| Compound | Symmetry | Theory | Result |
|---|---|---|---|
| In2Al2As3Bi | Amm2 | PET-OMAD-S (machine-learned potential) | modulus of rigidity (Hill average) 22.77 GPa; Hill Young's modulus EH 59.61 GPa; Poisson's ratio (Voigt–Reuss–Hill average) 0.309; polycrystalline longitudinal sound velocity 3.900 km s⁻¹; transverse wave speed cT in a polycrystalline solid 2.051 km s⁻¹; Debye temperature derived from elastic moduli 226.2 K |
| Ti3Fe6In2Ga | Immm | PET-OMat-S (machine-learned potential) | modulus of rigidity (Hill average) 75.38 GPa; Hill Young's modulus EH 189.8 GPa; highest Γ-point phonon frequency of the simulation cell 259.5 cm-1; mixing energy relative to TiFe2In and TiFe2Ga in the Fm-3m structure 9.682 meV atom⁻¹; Poisson's ratio (Voigt–Reuss–Hill average) 0.259; polycrystalline longitudinal sound velocity 5.401 km s⁻¹ |
| InGa3N4 | P-43m | GGA-PBEsol | modulus of rigidity (Hill average) 87.55 GPa; Hill Young's modulus EH 224.4 GPa; highest Γ-point phonon frequency of the simulation cell 649.6 cm-1; mixing energy relative to GaN and InN in the F-43m structure 41.71 meV atom⁻¹; Poisson's ratio (Voigt–Reuss–Hill average) 0.282; empirically predicted hardness HV 13.22 GPa |
| strontium scandium tantalum oxide (Sr2ScTaO6) | P4/mmm | MACE-MPA-0 (machine-learned potential) | modulus of rigidity (Hill average) 94.71 GPa; Hill Young's modulus EH 234.8 GPa; elastic modulus C11 268.7 GPa; elastic modulus C12 98.03 GPa; elastic modulus C13 77.98 GPa; elastic modulus C33 307.5 GPa |
| Be3Cu5S6Se2 | P3m1 | MACE-MPA-0 (machine-learned potential) | modulus of rigidity (Hill average) 25.63 GPa; Hill Young's modulus EH 69.08 GPa; elastic modulus C11 103.2 GPa; elastic modulus C12 58.31 GPa; elastic modulus C13 54.33 GPa; elastic modulus C33 146.5 GPa |
| Ti-Cu-Al compound Ti3CuAl2 | P4/mmm | EAM (force field) | modulus of rigidity (Hill average) 27.52 GPa; Hill Young's modulus EH 74.17 GPa; elastic modulus C11 131.4 GPa; elastic modulus C12 46.85 GPa; elastic modulus C13 71.67 GPa; elastic modulus C33 90.49 GPa |
| ZrSn6 | Fm-3m | AM05 | modulus of rigidity (Hill average) 15.94 GPa; Hill Young's modulus EH 44.25 GPa; elastic modulus C11 75.74 GPa; elastic modulus C12 61.23 GPa; elastic modulus C44 26.78 GPa; Poisson's ratio (Voigt–Reuss–Hill average) 0.388 |
| Sn2Si3Ge3 | Pm | GFN1-xTB (tight binding) | modulus of rigidity (Hill average) 28.54 GPa; Hill Young's modulus EH 75.87 GPa; highest Γ-point phonon frequency of the simulation cell 368.1 cm-1; mixing energy relative to SnGe3 and SnSi3 in the Pmn21 structure -67.43 meV atom⁻¹; Poisson's ratio (Voigt–Reuss–Hill average) 0.329; empirically predicted hardness HV 4.309 GPa |
| Mo4ZnSiC2 | P-6m2 | PET-MAD-S 1.6 (machine-learned potential) | modulus of rigidity (Hill average) 84.98 GPa; Hill Young's modulus EH 221.2 GPa; elastic modulus C11 282.3 GPa; elastic modulus C12 117.9 GPa; elastic modulus C13 157.8 GPa; elastic modulus C33 239.9 GPa |
| cadmium zinc oxide (CdZn3O4) | P-4m2 | MACE-MPA-0 (machine-learned potential) | modulus of rigidity (Hill average) 32.33 GPa; Hill Young's modulus EH 88.67 GPa; elastic modulus C11 176.4 GPa; elastic modulus C12 63.82 GPa; elastic modulus C13 103.2 GPa; elastic modulus C33 139.5 GPa |
| MgHfIrGa | F-43m | PET-OMAD-S (machine-learned potential) | modulus of rigidity (Hill average) 35.73 GPa; Hill Young's modulus EH 99.05 GPa; elastic modulus C11 155.6 GPa; elastic modulus C12 139.9 GPa; elastic modulus C44 85.04 GPa; Poisson's ratio (Voigt–Reuss–Hill average) 0.386 |
| Ba3Pd3Zn3AlSi2 | Cm | MACE-MPA-0 (machine-learned potential) | modulus of rigidity (Hill average) 19.11 GPa; Hill Young's modulus EH 49.96 GPa; Poisson's ratio (Voigt–Reuss–Hill average) 0.307; polycrystalline longitudinal sound velocity 3.463 km s⁻¹; transverse wave speed cT in a polycrystalline solid 1.828 km s⁻¹; Debye temperature derived from elastic moduli 209.6 K |
| Hf2NbIrO8 | Cmm2 | PET-MAD-S 1.6 (machine-learned potential) | modulus of rigidity (Hill average) 84.90 GPa; Hill Young's modulus EH 225.9 GPa; Poisson's ratio (Voigt–Reuss–Hill average) 0.330; polycrystalline longitudinal sound velocity 6.128 km s⁻¹; transverse wave speed cT in a polycrystalline solid 3.084 km s⁻¹; Debye temperature derived from elastic moduli 450.5 K |
| zinc aluminum boride (ZnAl2B6) | P6/mmm | PET-OMat-S (machine-learned potential) | modulus of rigidity (Hill average) 78.73 GPa; Hill Young's modulus EH 205.8 GPa; elastic modulus C11 528.2 GPa; elastic modulus C12 113.3 GPa; elastic modulus C13 -12.50 GPa; elastic modulus C33 409.6 GPa |
| BaRhSbO6 | P312 | GGA-PBEsol | modulus of rigidity (Hill average) 36.07 GPa; Hill Young's modulus EH 95.78 GPa; elastic modulus C11 187.4 GPa; elastic modulus C12 101.6 GPa; elastic modulus C13 54.59 GPa; elastic modulus C33 102.0 GPa |
| Ta-Ni compound TaNi5 | F-43m | SevenNet-0 (machine-learned potential) | modulus of rigidity (Hill average) 66.14 GPa; Hill Young's modulus EH 180.1 GPa; elastic modulus C11 278.4 GPa; elastic modulus C12 186.3 GPa; elastic modulus C44 84.34 GPa; Poisson's ratio (Voigt–Reuss–Hill average) 0.362 |
| IrCu3 | P-6m2 | MACE-MPA-0 (machine-learned potential) | modulus of rigidity (Hill average) 61.11 GPa; Hill Young's modulus EH 163.7 GPa; elastic modulus C11 285.8 GPa; elastic modulus C12 164.2 GPa; elastic modulus C13 96.55 GPa; elastic modulus C33 255.4 GPa |
| copper indium gallium selenide (Cu2InGaSe4) | I-4 | GGA-PBEsol | modulus of rigidity (Hill average) 25.87 GPa; Hill Young's modulus EH 68.69 GPa; elastic modulus C11 87.30 GPa; elastic modulus C12 55.61 GPa; elastic modulus C13 56.00 GPa; elastic modulus C33 88.34 GPa |
| Mo-Ni compound MoNi2 | Fd-3m | PET-OMat-S (machine-learned potential) | modulus of rigidity (Hill average) 113.4 GPa; Hill Young's modulus EH 292.6 GPa; elastic modulus C11 382.3 GPa; elastic modulus C12 156.9 GPa; elastic modulus C44 114.0 GPa; Poisson's ratio (Voigt–Reuss–Hill average) 0.290 |
| Al2TeSe | R3m | MACE-MPA-0+D3(BJ) (machine-learned potential) | modulus of rigidity (Hill average) 16.24 GPa; Hill Young's modulus EH 41.20 GPa; elastic modulus C11 69.09 GPa; elastic modulus C12 23.26 GPa; elastic modulus C13 15.97 GPa; elastic modulus C33 35.26 GPa |
| BaCdIn3 | I4mm | PET-OMAD-S (machine-learned potential) | modulus of rigidity (Hill average) 19.12 GPa; Hill Young's modulus EH 49.39 GPa; elastic modulus C11 57.73 GPa; elastic modulus C12 24.89 GPa; elastic modulus C13 30.18 GPa; elastic modulus C33 73.15 GPa |
| BeCd3Te4 | I-42m | r2SCAN meta-GGA | modulus of rigidity (Hill average) 18.45 GPa; Hill Young's modulus EH 48.66 GPa; elastic modulus C11 61.03 GPa; elastic modulus C12 36.78 GPa; elastic modulus C13 36.80 GPa |
| Bi4P2S3 | P-3m1 | rVV10 | modulus of rigidity (Hill average) 29.14 GPa; Hill Young's modulus EH 72.08 GPa; elastic modulus C11 106.5 GPa; elastic modulus C12 27.86 GPa; elastic modulus C13 26.74 GPa |
| K3SbS2Se2 | Fmm2 | PET-OMAD-S+D3(BJ) (machine-learned potential) | modulus of rigidity (Hill average) 6.17 GPa; Hill Young's modulus EH 16.61 GPa; highest Γ-point phonon frequency of the simulation cell 355.4 cm-1; Poisson's ratio (Voigt–Reuss–Hill average) 0.345; polycrystalline longitudinal sound velocity 2.736 km s⁻¹; transverse wave speed cT in a polycrystalline solid 1.330 km s⁻¹ |
| Rb2Cs2ThO4 | C2/m | SevenNet-l3i5 (machine-learned potential) | modulus of rigidity (Hill average) 11.74 GPa; Hill Young's modulus EH 29.81 GPa; Poisson's ratio (Voigt–Reuss–Hill average) 0.270; polycrystalline longitudinal sound velocity 2.716 km s⁻¹; transverse wave speed cT in a polycrystalline solid 1.525 km s⁻¹; Debye temperature derived from elastic moduli 168.8 K |
| Ca-La-Zn compound CaLa2Zn | P4mm | PET-MAD-S 1.6 (machine-learned potential) | modulus of rigidity (Hill average) 13.34 GPa; Hill Young's modulus EH 33.96 GPa; elastic modulus C11 40.79 GPa; elastic modulus C12 14.51 GPa; elastic modulus C13 20.30 GPa; elastic modulus C33 32.95 GPa |
| CGeSi3 | R3m | PET-MAD-S 1.6 (machine-learned potential) | modulus of rigidity (Hill average) 63.05 GPa; Hill Young's modulus EH 158.5 GPa; elastic modulus C11 179.6 GPa; elastic modulus C12 51.65 GPa; elastic modulus C13 69.27 GPa; elastic modulus C33 260.0 GPa |
| K2Ti2F4Br3Cl | I4mm | SevenNet-0 (machine-learned potential) | modulus of rigidity (Hill average) 19.39 GPa; Hill Young's modulus EH 49.90 GPa; highest Γ-point phonon frequency of the simulation cell 396.5 cm-1; mixing energy relative to KTiF2Cl2 and KTiF2Br2 in the P4/mmm structure 0.151 meV atom⁻¹; Poisson's ratio (Voigt–Reuss–Hill average) 0.287; polycrystalline longitudinal sound velocity 4.552 km s⁻¹ |
| hafnium zirconium titanium nitride (HfZr2TiN4) | Pmm2 | PET-OMat-S (machine-learned potential) | modulus of rigidity (Hill average) 134.9 GPa; Hill Young's modulus EH 341.2 GPa; Poisson's ratio (Voigt–Reuss–Hill average) 0.265; polycrystalline longitudinal sound velocity 7.075 km s⁻¹; transverse wave speed cT in a polycrystalline solid 4.001 km s⁻¹; Debye temperature derived from elastic moduli 587.7 K |
| strontium zinc fluoride (SrZn2F6) | P-31m | GGA-PBEsol | modulus of rigidity (Hill average) 25.75 GPa; Hill Young's modulus EH 69.10 GPa; elastic modulus C11 113.1 GPa; elastic modulus C12 63.85 GPa; elastic modulus C13 56.99 GPa |
| SnSSe | I212121 | PET-OMAD-S (machine-learned potential) | modulus of rigidity (Hill average) 9.92 GPa; Hill Young's modulus EH 24.56 GPa; Poisson's ratio (Voigt–Reuss–Hill average) 0.239; polycrystalline longitudinal sound velocity 2.557 km s⁻¹; transverse wave speed cT in a polycrystalline solid 1.498 km s⁻¹; Debye temperature derived from elastic moduli 161.3 K |
| RhAlCu6 | P4/mmm | PET-OMat-S (machine-learned potential) | modulus of rigidity (Hill average) 53.84 GPa; Hill Young's modulus EH 144.3 GPa; elastic modulus C11 213.4 GPa; elastic modulus C12 96.47 GPa; elastic modulus C13 139.4 GPa; elastic modulus C33 179.1 GPa |